According to r2SCAN+rVV10, Co at an interstitial site in Al2SbAs (#115) (an ordered alloy) (remark: a lower state may be missing) has a number of unpaired electrons (q = +1) of 2 and a μ_Co in the PAW sphere at defect charge state q = +1 of 1.82 μB.
According to r2SCAN+rVV10, Bi at the S position in CdI2-type hafnium disulfide (remark: the spin is unsure) has a number of unpaired electrons (q = +5) of 0.0, a number of unpaired electrons (q = +4) of 1, a number of unpaired electrons (q = +3) of 0.0, a number of unpaired electrons (q = +1) of 2, a number of unpaired electrons (q = 0) of 1 and a number of unpaired electrons (q = -1) of 0.0.
At the r2SCAN+rVV10 level, Co at the Sb position in rhombohedral antimony telluride (#166) shows a number of unpaired electrons (q = -1) of 3, a number of unpaired electrons (q = -2) of 2, a μ_Co in the PAW sphere at defect charge state q = -1 of 2.30 μB and a μ_Co in the PAW sphere at defect charge state q = -2 of 1.81 μB.
At the r2SCAN level, Mn at the Al position in CuAu-I GaAlAs2 (an ordered alloy) shows a number of unpaired electrons (q = +1) of 3, a number of unpaired electrons (q = 0) of 4, a number of unpaired electrons (q = -1) of 5, a μ_Mn in the PAW sphere at defect charge state q = +1 of 3.77 μB, a μ_Mn in the PAW sphere at defect charge state q = 0 of 4.04 μB and a μ_Mn in the PAW sphere at defect charge state q = -1 of 4.22 μB.
According to r2SCAN, Co at an interstitial site in A-type lanthanum oxide (remark: a lower state may be missing) has a number of unpaired electrons (q = +3) of 0.0, a number of unpaired electrons (q = +2) of 3, a number of unpaired electrons (q = +1) of 2, a number of unpaired electrons (q = -1) of 0.0, a number of unpaired electrons (q = -2) of 1 and a μ_Co in the PAW sphere at defect charge state q = +2 of 2.57 μB.
At the r2SCAN+rVV10 level, Pt on Mo's site in 2H-MoSe2 (P63/mmc) (remark: the spin is unsure) shows a number of unpaired electrons (q = +1) of 1, a number of unpaired electrons (q = -1) of 1, a number of unpaired electrons (q = -2) of 0.0, a μ_Pt in the PAW sphere at defect charge state q = +1 of 0.04 μB and a μ_Pt in the PAW sphere at defect charge state q = -1 of 0.05 μB.
At the r2SCAN level, Ge at the Al position in InAl3P4 (#215) (an ordered alloy) shows a number of unpaired electrons (q = +1) of 0.0 and a number of unpaired electrons (q = 0) of 1.
At the r2SCAN level, interstitial Au in rhombohedral YOF (R-3m) (remark: the spin is unsure; a lower state may be missing) shows a number of unpaired electrons (q = +4) of 1, a number of unpaired electrons (q = +3) of 0.0, a number of unpaired electrons (q = +1) of 0.0 and a μ_Au in the PAW sphere at defect charge state q = +4 of 0.26 μB.
At the r2SCAN level, Fe at the Al position in InAl3As4 (#215) (an ordered alloy) shows a number of unpaired electrons (q = 0) of 5, a number of unpaired electrons (q = -1) of 4, a μ_Fe in the PAW sphere at defect charge state q = 0 of 3.63 μB and a μ_Fe in the PAW sphere at defect charge state q = -1 of 3.31 μB.
According to r2SCAN+rVV10, Pd at an interstitial site in paraguanajuatite (bismuth selenide) (remark: the spin is unsure; a lower state may be missing) has a number of unpaired electrons (q = +1) of 1, a number of unpaired electrons (q = 0) of 0.0 and a μ_Pd in the PAW sphere at defect charge state q = +1 of 0.45 μB.
At the r2SCAN level, Mo at the Zn position in inverse spinel zinc orthostannate (#91) (on the 4a site with 6 O neighbours at a mean 2.13 Å) (remark: a lower state may be missing; the spin is unsure) shows a number of unpaired electrons (q = +4) of 0.0, a number of unpaired electrons (q = +3) of 1, a number of unpaired electrons (q = +2) of 2, a number of unpaired electrons (q = +1) of 3, a μ_Mo in the PAW sphere at defect charge state q = +3 of 0.86 μB and a μ_Mo in the PAW sphere at defect charge state q = +2 of 1.70 μB.
At the r2SCAN level, Sc on Al's site in Al7BN8 (Cm) (an ordered alloy, on the 4b site with 4 N neighbours at a mean 1.90 Å) shows a number of unpaired electrons (q = +2) of 0.0, a number of unpaired electrons (q = 0) of 0.0, a number of unpaired electrons (q = -1) of 1, a number of unpaired electrons (q = -2) of 0.0 and a μ_Sc in the PAW sphere at defect charge state q = -1 of 0.18 μB.
At the r2SCAN level, Mn at the B position in c-boron nitride shows a number of unpaired electrons (q = +2) of 2, a number of unpaired electrons (q = -1) of 5, a μ_Mn in the PAW sphere at defect charge state q = +2 of 1.97 μB and a μ_Mn in the PAW sphere at defect charge state q = -1 of 4.00 μB.
According to r2SCAN, Mo at an interstitial site in MgZnO2 (#26) (an ordered alloy) (remark: the spin is unsure; a lower state may be missing) has a number of unpaired electrons (q = +5) of 1, a number of unpaired electrons (q = +3) of 1 and a number of unpaired electrons (q = +2) of 2.
According to r2SCAN, Zr on Zn's site in Zn4SeS3 (P-43m) (an ordered alloy) (remark: the spin is unsure) has a number of unpaired electrons (q = +2) of 0.0, a number of unpaired electrons (q = +1) of 1, a number of unpaired electrons (q = 0) of 2, a μ_Zr in the PAW sphere at defect charge state q = +1 of 0.65 μB and a μ_Zr in the PAW sphere at defect charge state q = 0 of 1.17 μB.
At the r2SCAN level, Ni at the Ge position in α-quartz germanium dioxide shows a number of unpaired electrons (q = +4) of 0.0, a number of unpaired electrons (q = +2) of 0.0, a number of unpaired electrons (q = 0) of 4, a number of unpaired electrons (q = -1) of 3 and a number of unpaired electrons (q = -2) of 2.
According to r2SCAN, B at an interstitial site in MgZn7Se8 (#216) (an ordered alloy) (remark: the spin is unsure; a lower state may be missing; the guest may have taken a host atom's site) has a number of unpaired electrons (q = +3) of 0.0.
According to r2SCAN+rVV10, Li at the Ge position in cristobalite-like germanium diselenide (#122) (remark: a lower state may be missing) has a number of unpaired electrons (q = -3) of 0.0.
At the r2SCAN+rVV10 level, Cr at an interstitial site in zinc telluride (ZnTe) (#216) (remark: a lower state may be missing; the guest may have taken a host atom's site) shows a number of unpaired electrons (q = -1) of 5 and a μ_Cr in the PAW sphere at defect charge state q = -1 of 3.60 μB.
According to r2SCAN, Pd at an interstitial site in ferroelectric lithium tantalate (#161) (remark: the spin is unsure; a lower state may be missing; the guest may have taken a host atom's site) has a number of unpaired electrons (q = +4) of 0.0, a number of unpaired electrons (q = +3) of 1, a number of unpaired electrons (q = +2) of 2, a number of unpaired electrons (q = +1) of 1, a number of unpaired electrons (q = 0) of 0.0 and a μ_Pd in the PAW sphere at defect charge state q = +3 of 0.61 μB.
At the r2SCAN+rVV10 level, Mn at an interstitial site in rock salt lead selenide (remark: a lower state may be missing) shows a number of unpaired electrons (q = +2) of 5 and a μ_Mn in the PAW sphere at defect charge state q = +2 of 4.20 μB.
At the r2SCAN level, Pd on W's site in WO3 (P21/c) (remark: the spin is unsure) shows a number of unpaired electrons (q = +1) of 1, a number of unpaired electrons (q = -1) of 1, a number of unpaired electrons (q = -2) of 0.0, a number of unpaired electrons (q = -3) of 1, a μ_Pd in the PAW sphere at defect charge state q = +1 of -0.03 μB and a μ_Pd in the PAW sphere at defect charge state q = -1 of 0.07 μB.
According to r2SCAN, Pt at the Ta position in Aurivillius-phase strontium bismuth tantalate (#36) (remark: the spin is unsure) has a number of unpaired electrons (q = +5) of 0.0, a number of unpaired electrons (q = +4) of 3, a number of unpaired electrons (q = +1) of 2, a number of unpaired electrons (q = 0) of 1, a number of unpaired electrons (q = -1) of 0.0 and a μ_Pt in the PAW sphere at defect charge state q = +4 of 0.81 μB.